Calculated properties

Q: What does r²SCAN give for InSb (F-43m) (in shear on (111) along [-1-12], other stresses relaxed)?
A: The energy increase ΔE relative to the unsheared crystal at 1.4% shear strain is 0.4 meV/atom, the energy increase ΔE relative to the unsheared crystal at 3.5% shear strain is 2.5 meV/atom, the energy increase ΔE relative to the unsheared crystal at 7% shear strain is 10.3 meV/atom, the energy increase ΔE relative to the unsheared crystal at 10.5% shear strain is 23.7 meV/atom, the energy increase ΔE relative to the unsheared crystal at 14% shear strain is 43.0 meV/atom and the energy increase ΔE relative to the unsheared crystal at 17.5% shear strain is 67.9 meV/atom.

Task: estimate the r²SCAN result for an ordered alloy with Mg on 1 of 16 W sites in W (Im-3m) (neutral W15Mg cell of symmetry Pm-3m, in tension along [100], other stresses relaxed).
Answer: strain energy at 1% tensile strain 1.8 meV/atom, strain energy at 2.5% tensile strain 11.0 meV/atom, strain energy at 5% tensile strain 41.5 meV/atom, strain energy at 7.5% tensile strain 87.1 meV/atom, strain energy at 10% tensile strain 142.4 meV/atom and strain energy at 12.5% tensile strain 202.8 meV/atom

Q: What does r²SCAN give for RuO2 (P42/mnm) (rutile-type structure, in shear on (010) along [001], other stresses relaxed) (remark: run without spin, though a magnetic state lies lower at the highest stress; past the peak, where the crystal may have given way; past the first instability in r2SCAN)?
A: The energy increase ΔE relative to the unsheared crystal at 27.6% shear strain is 312.2 meV/atom.

Task: estimate the r²SCAN result for an ordered alloy with Sc on 1 of 8 Ti sites in TiN (Fm-3m) (neutral Ti7ScN8 cell of symmetry Fm-3m, in tension along [100], other stresses relaxed).
Answer: strain energy at 15% tensile strain 205.4 meV/atom, strain energy at 17.5% tensile strain 252.9 meV/atom and strain energy at 20% tensile strain 298.9 meV/atom